{"formula": "Mg2Pb5S5Se2", "sg": "Cm", "case": "Vac(Se)^{×} (next to 6 Mg), vs. pure elements, 42 atoms/cell", "xc": "PBEsol", "remark": "doubtful: it relaxed to a cell whose proportions differ from the given one's by over 8%", "defect formation energy [eV]": 2.99}
{"formula": "Zr4NbCN4", "sg": "R-3m", "case": "C(N)^{×} (next to 6 Zr), vs. pure elements, 30 atoms/cell", "xc": "SevenNet-l3i5 (machine-learned potential)", "defect formation energy [eV]": 1.59}
{"formula": "Y4Ni2InSn4", "sg": "P-1", "case": "Vac(Sn)^{×} (3-fold site), vs. pure elements, 33 atoms/cell", "xc": "vdW-DF-cx", "remark": "doubtful: it includes the strain energy of another functional's geometry", "defect formation energy [eV]": 3.03}
{"formula": "HfZr5N6", "sg": "P-6m2", "case": "Vac(N)^{×} (site 1 of 3), vs. pure elements, 48 atoms/cell", "xc": "r2SCAN+D3(BJ)-ATM", "defect formation energy [eV]": 3.83}
{"formula": "NbSiC2", "sg": "Pmn2_1", "case": "Vac(Nb)^{×}, vs. pure elements, 32 atoms/cell", "xc": "optB88-vdW", "remark": "doubtful: it includes the strain energy of another functional's geometry", "defect formation energy [eV]": 2.51}
{"formula": "In3Ga2Te5", "sg": "C2/m", "case": "neutral Te-on-Ga antisite, 30-atom cell, from the pure elements", "xc": "HSE06", "remark": "doubtful: it includes the strain energy of another functional's geometry", "defect formation energy [eV]": 0.99}
{"formula": "sodium sulfite", "sg": "P-3", "case": "Vac(Na)^{×} (site 3 of 3), vs. pure elements, 36 atoms/cell", "xc": "PBEsol", "defect formation energy [eV]": 3.61}
{"formula": "Mg6Pd5Sn", "sg": "C2/m", "case": "neutral Pd vacancy (site 3 of 3), 24-atom cell, from the pure elements", "xc": "r²SCAN", "defect formation energy [eV]": 1.40}
{"formula": "Cd5HgTe6", "sg": "P1", "case": "Vac(Te)^{×} (site 2 of 6), vs. pure elements, 24 atoms/cell", "xc": "PBEsol+D3", "remark": "doubtful: it includes the strain energy of another functional's geometry", "defect formation energy [eV]": 2.47}
{"formula": "CoBiAsO5", "sg": "P-1", "case": "Vac(O)^{×} (site 1 of 5), vs. pure elements, 32 atoms/cell", "xc": "r2SCAN+rVV10", "defect formation energy [eV]": 2.75}
{"formula": "Zr2TaS6", "case": "neutral S vacancy (next to 2 Ta and 1 Zr) in a sheet, 27-atom cell, from the pure elements", "xc": "r2SCAN+SOC", "remark": "doubtful: it includes the strain energy of another functional's geometry", "defect formation energy [eV]": 2.63}
{"formula": "NpAsSe", "sg": "P4/nmm", "case": "Vac(Np)^{×}, vs. pure elements, 24 atoms/cell", "xc": "PBEsol", "remark": "doubtful", "defect formation energy [eV]": 2.70}
{"formula": "Sc4CdZnO8", "sg": "F-43m", "case": "Vac(O)^{×} (next to 3 Sc and 1 Zn), vs. pure elements, 28 atoms/cell", "xc": "vdW-DF2", "defect formation energy [eV]": 5.71}
{"formula": "LaCoC", "sg": "P4_2/mmc", "case": "C(i)^{×}, vs. pure elements, 24 atoms/cell", "xc": "r²SCAN", "defect formation energy [eV]": 0.26}
{"formula": "Sr2Zn4InAl3", "sg": "P-4m2", "case": "Al(i)^{×}, vs. pure elements, 30 atoms/cell", "xc": "PBEsol", "defect formation energy [eV]": 1.30}
{"formula": "In2GaPAs2", "sg": "Pm", "case": "In(Ga)^{×} (next to 3 As and 1 P), vs. pure elements, 24 atoms/cell", "xc": "PET-OMAD-S (machine-learned potential)", "defect formation energy [eV]": 0.15}
{"formula": "YAuSi", "sg": "P-6m2", "case": "neutral Si vacancy, 36-atom cell, from the pure elements", "xc": "r2SCAN+SOC", "defect formation energy [eV]": 2.04}
{"formula": "Co2Pt3Ni4", "sg": "C2/m", "case": "Co(Pt)^{×} (next to 4 Co, 6 Ni and 2 Pt), vs. pure elements, 36 atoms/cell", "xc": "GAM", "remark": "doubtful: it includes the strain energy of another functional's geometry", "defect formation energy [eV]": -0.11}
{"formula": "Ni2TlSe2", "sg": "I4/mmm", "case": "neutral Se-on-Ni antisite, 25-atom cell, from the pure elements", "xc": "LDA", "remark": "doubtful: it includes the strain energy of another functional's geometry", "defect formation energy [eV]": 1.18}
{"formula": "lithium aluminate", "sg": "I4_1/amd", "case": "Vac(Al)^{×}, vs. pure elements, 40 atoms/cell", "xc": "HSE06", "remark": "doubtful: it includes the strain energy of another functional's geometry", "defect formation energy [eV]": 13.46}
{"formula": "YRhAu2", "sg": "I-4m2", "case": "neutral Y-on-Au antisite (site 2 of 2), 32-atom cell, from the pure elements", "xc": "SevenNet-0 (machine-learned potential)", "defect formation energy [eV]": -0.19}
{"formula": "Pd14CuBi", "sg": "Amm2", "case": "Cu(Pd)^{×} (site 2 of 7), vs. pure elements, 32 atoms/cell", "xc": "MACE-MPA-0 (machine-learned potential)", "defect formation energy [eV]": -0.23}
{"formula": "Ge7Si", "sg": "Pm", "case": "Vac(Ge)^{×} (site 12 of 14), Ge-rich limit, 64-atom supercell", "xc": "r²SCAN", "remark": "doubtful", "defect formation energy [eV]": 2.53}
{"formula": "SrRhGa3", "sg": "I4mm", "case": "Vac(Ga)^{×} (5-fold site), vs. pure elements, 25 atoms/cell", "xc": "r²SCAN", "defect formation energy [eV]": 1.59}
{"formula": "VW4Si10", "sg": "Fmmm", "case": "neutral Si vacancy (next to 5 Si, 1 V and 4 W), 45-atom cell, from the pure elements", "xc": "HSE06", "remark": "doubtful: it includes the strain energy of another functional's geometry", "defect formation energy [eV]": 3.37}
{"formula": "SrPt2ZnIn", "sg": "I-4m2", "case": "Pt(In)^{×}, vs. pure elements, 25 atoms/cell", "xc": "PET-MAD-S 1.6 (machine-learned potential)", "defect formation energy [eV]": 0.85}
{"formula": "C14 Laves phase BaMg2", "case": "Vac(Mg)^{×} (6-fold site), Ba-rich limit, 36-atom supercell", "xc": "PET-OMat-S (machine-learned potential)", "defect formation energy [eV]": 0.54}
{"formula": "In2GaAlN4", "sg": "Amm2", "case": "Vac(In)^{×}, vs. pure elements, 32 atoms/cell", "xc": "r²SCAN", "defect formation energy [eV]": 5.86}
{"formula": "MnZnFe4O8", "sg": "F-43m", "case": "F(i)^{×}, vs. pure elements, 28 atoms/cell", "xc": "optPBE-vdW", "remark": "doubtful: it includes the strain energy of another functional's geometry", "defect formation energy [eV]": -0.19}
{"formula": "NbW3S3Se5", "sg": "Pm", "case": "neutral S vacancy (site 3 of 3), 24-atom cell, from the pure elements", "xc": "MS-PBEl", "remark": "doubtful: it includes the strain energy of another functional's geometry", "defect formation energy [eV]": 3.24}
{"formula": "Ga5Al2As6Sb", "sg": "R3m", "case": "Vac(Ga)^{×} (site 5 of 5), vs. pure elements, 42 atoms/cell", "xc": "PBEsol", "remark": "doubtful: it relaxed to a cell whose proportions differ from the given one's by over 8%", "defect formation energy [eV]": 3.14}
{"formula": "In2GaP2As", "sg": "Cm", "case": "Vac(Ga)^{×}, vs. pure elements, 36 atoms/cell", "xc": "r2SCAN+D3(BJ)-ATM", "defect formation energy [eV]": 4.45}